compound & space group & functional & heat of formation [eV atom⁻¹] \\
\hline
ordered FrRb3Te1.5Se0.5 & Fmm2, no. 42 & GGA-PBEsol & -1.0 \\